First-principles data

r2SCAN+rVV10 predicts that InCl3 adsorbed on bare Cu(111) (coverage 1.14 per nm², reacted: split into InCl (on Cu) and 2 × Cl (on Cu), 2 In-Cl bonds opened) (remark: this method missed its lab check; counts from the monomer, though the vapour can be largely dimers; other products may be lower) has a reactive adsorption energy from the gas (negative if exothermic) of -3.05 eV.
RPBE-D3//r2SCAN+rVV10 predicts that InMe3 adsorbed on fluorinated rutile TiO2(110), with 5.2 terminal F and 5.2 bridging F per nm² (coverage 0.87 per nm², reacted: split into InCH3 (on F and O) and C2H6 (unbound), 2 In-C bonds opened and 1 C-C bond formed) (remark: not checked against measurements; depends on the slab's thickness; the surface is metastable, as it has a lower form; other products may be lower) has a reactive adsorption energy from the gas (negative if exothermic) of -3.08 eV.
RPBE gives Si2H6 on an initially clean (010) face of NiSi, orthorhombic Pnma cell, shortest axis b (coverage 0.89 per nm², reacted: split into Si2H4 (on Ni) and 2 × H (on Si), 2 Si-H bonds opened) (remark: not checked against measurements; the thin slab distorts; the surface is metastable, as it has a lower form; other products may be lower) a reactive adsorption energy from the gas (negative if exothermic) of -1.40 eV.
r2SCAN+rVV10 predicts that AsH3 adsorbed on the clean Ru(0001) surface (coverage 0.99 per nm², reacted: split into As (on Ru) and 3 × H (on Ru), 3 As-H bonds opened) (remark: this method missed its lab check; other products may be lower) has a reactive adsorption energy from the gas (negative if exothermic) of -4.65 eV.
r2SCAN+rVV10 gives GaMe3 adsorbed on amorphous SiO2 with 4.1 Si-CH3 per nm² (coverage 0.69 per nm², reacted: split into GaC2H6 (on O) and CH3 (on Si), 1 Ga-C bond opened) (remark: not checked against measurements; one small patch, and a learned potential made the glass; other products may be lower) a reactive adsorption energy from the gas (negative if exothermic) of -1.35 eV.
HSE06-D3//r2SCAN+rVV10 predicts that the N adatom on GaN(0001) with 3/4 of the top-layer Ga atoms capped by OH and 1/4 by H2O (coverage 0.95 per nm², reacted: NOH2 (with H2O from the surface, on Ga)) (remark: not checked against measurements; the slab has an unscreened polarization field; the surface is metastable, as it has a lower form; other products may be lower) has a reactive adsorption energy from the gas (negative if exothermic) of -2.27 eV.
vdW-DF2 gives SiMe2Cl2 adsorbed on bare CoSi2(111), ending in a Si-Co-Si trilayer (coverage 0.91 per nm², reacted: split into SiC2H6Cl (on Co) and Cl (on Co and Si), 1 Si-Cl bond opened) (remark: not checked against measurements; other products may be lower) a reactive adsorption energy from the gas (negative if exothermic) of -0.40 eV.
ωB97M-V//r2SCAN+rVV10 predicts that adsorbed SiH2Cl2 on a bare monoclinic ZrO2 (-111) surface (coverage 0.75 per nm², reacted: split into SiH2Cl (on O and Zr) and Cl (on Zr), 1 Si-Cl bond opened) (remark: not checked against measurements; other products may be lower) has a reactive adsorption energy from the gas (negative if exothermic) of -2.89 eV.
ωB97M-V//r2SCAN+rVV10 predicts that Hf(OEt)4 adsorbed on Si(100)-(2×1), with one Cl on each dimer atom (coverage 0.42 per nm², reacted: HfC8H20O4Cl2 (with Cl2 from the surface, on Si)) (remark: not checked against measurements; counts from the monomer, though the vapour can be largely dimers; other products may be lower) has a reactive adsorption energy from the gas (negative if exothermic) of -1.77 eV.
HSE06-D3//r2SCAN+rVV10 gives HfCp(NMe2)3 adsorbed on Ge(100)-(2×1), with one Cl on each dimer atom (coverage 0.78 per nm², reacted: split into HfC9H17N2Cl (with Cl from the surface, unbound) and C2H6N (on Ge), 1 Hf-N bond opened) (remark: not checked against measurements; other products may be lower) a reactive adsorption energy from the gas (negative if exothermic) of -1.49 eV.
r2SCAN+rVV10 predicts that ZrCl4 adsorbed on bare bixbyite-structured In2O3(111) (coverage 0.56 per nm², reacted: split into ZrCl3 (on In and O) and Cl (on In), 1 Zr-Cl bond opened) (remark: not checked against measurements; other products may be lower) has a reactive adsorption energy from the gas (negative if exothermic) of -3.57 eV.
rev-vdW-DF2 predicts that GeCl4/c-TaN(100), clean surface, distorted (coverage 0.65 per nm², reacted: split into GeCl2 (on Ta) and 2 × Cl (on Ta), 2 Ge-Cl bonds opened) (remark: the same calculation in r2SCAN+rVV10 missed its lab check; the thin slab distorts; the surface is metastable, as it has a lower form; other products may be lower) has a reactive adsorption energy from the gas (negative if exothermic) of -6.28 eV.
RPBE-D3//r2SCAN+rVV10 gives ClF3(ads) on a-HfO2, OH site density 6.7 /nm² (coverage 0.84 per nm², reacted: split into FCl (unbound) and 2 × F (on Hf), 2 Cl-F bonds opened) (remark: not checked against measurements; one small patch, and a learned potential made the glass; other products may be lower) a reactive adsorption energy from the gas (negative if exothermic) of -2.49 eV.
HSE06-D3//r2SCAN+rVV10 predicts that SiH3(NiPr2)* on β-Ga2O3(010) fluorinated with 2.9 on-top and 8.7 bridging F per nm² (coverage 0.73 per nm², reacted: split into SiC6H16N (on F) and H (on Ga), 1 Si-H bond opened) (remark: not checked against measurements; the surface is metastable, as it has a lower form; other products may be lower) has a reactive adsorption energy from the gas (negative if exothermic) of -2.03 eV.
vdW-DF2 predicts that MeSO3H adsorbed on bare Mo(110) (coverage 0.89 per nm², reacted: split into CH3SO (on Mo), O (on Mo) and OH (on Mo), 2 S-O bonds opened) (remark: the same calculation in r2SCAN+rVV10 missed its lab check; other products may be lower) has a reactive adsorption energy from the gas (negative if exothermic) of -6.11 eV.
r2SCAN+rVV10 predicts that RuO4 adsorbed on the clean Rh(111) surface (coverage 1.01 per nm², reacted: split into RuO3 (on Rh) and O (on Rh), 1 Ru-O bond opened) (remark: this method missed its lab check; other products may be lower) has a reactive adsorption energy from the gas (negative if exothermic) of -4.09 eV.
r2SCAN+rVV10 gives the O2 adsorption complex on Si0.5Ge0.5(100)-(2x1) at an hydrogen coverage of one atom per dimer atom (coverage 0.82 per nm², reacted: 2 of its O on 1 Si, inserted into a surface bond, and in the surface 1 Si-Si bond opened) (remark: not checked against measurements; one random arrangement of the alloy; other products may be lower) a reactive adsorption energy from the gas (negative if exothermic) of -2.07 eV.
HSE06-D3//r2SCAN+rVV10 gives acetylacetone (enol) adsorbed on hydroxylated wurtzite ZnO(0001), with 5.6 bridging OH per nm² (coverage 0.92 per nm², reacted: split into C5H7O2 (on Zn) and H (on O), 1 O-H bond opened) (remark: not checked against measurements; the slab has an unscreened polarization field; other products may be lower) a reactive adsorption energy from the gas (negative if exothermic) of -2.22 eV.
RPBE-D3//r2SCAN+rVV10 predicts that NH adsorbed on β-Si3N4(0001) with 6.0 NH2 and 6.0 NH per nm² (coverage 0.67 per nm², reacted: N2H3 (with NH2 from the surface, on Si)) (remark: not checked against measurements; other products may be lower) has a reactive adsorption energy from the gas (negative if exothermic) of -2.52 eV.
ωB97M-V//r2SCAN+rVV10 predicts that AlMe3 adsorbed on chlorinated α-Al2O3(0001), with 5.1 terminal Cl and 5.1 bridging OH per nm² (coverage 0.73 per nm², reacted: split into AlC2H6Cl (with Cl from the surface, on Cl) and CH3 (on Al), 1 Al-C bond opened) (remark: not checked against measurements; counts from the monomer, though the vapour can be largely dimers; other products may be lower) has a reactive adsorption energy from the gas (negative if exothermic) of -0.95 eV.
HSE06-D3//r2SCAN+rVV10 gives the SiF4 + bare rutile SnO2(110) system (coverage 0.78 per nm², reacted: split into SiF3 (on O and Sn) and F (on Sn), 1 Si-F bond opened) (remark: not checked against measurements; depends on the slab's thickness; other products may be lower) a reactive adsorption energy from the gas (negative if exothermic) of -2.16 eV.
rev-vdW-DF2//r2SCAN+rVV10 predicts that GaMe3 adsorbed on amorphous InGaZnO4 with 6.9 OH per nm² (coverage 0.86 per nm², reacted: split into GaC2H6 (on O) and CH3 (on Ga), 1 Ga-C bond opened) (remark: not checked against measurements; one small patch, and a learned potential made the glass; the surface is metastable, as it has a lower form; other products may be lower) has a reactive adsorption energy from the gas (negative if exothermic) of -1.84 eV.
vdW-DF2 gives GaMe3 adsorbed on bare NiAl(110) (coverage 1.08 per nm², reacted: split into GaC2H6 (on Ni) and CH3 (on Al and Ni), 1 Ga-C bond opened) (remark: the same calculation in r2SCAN+rVV10 missed its lab check) a reactive adsorption energy from the gas (negative if exothermic) of -0.59 eV.
vdW-DF2 gives SiH2I2 adsorbed on the clean Co(0001) surface (coverage 1.19 per nm², reacted: split into SiH (on Co), H (on Co) and 2 × I (on Co), 1 Si-H and 2 I-Si bonds opened) (remark: the same calculation in r2SCAN+rVV10 missed its lab check; other products may be lower) a reactive adsorption energy from the gas (negative if exothermic) of -2.46 eV.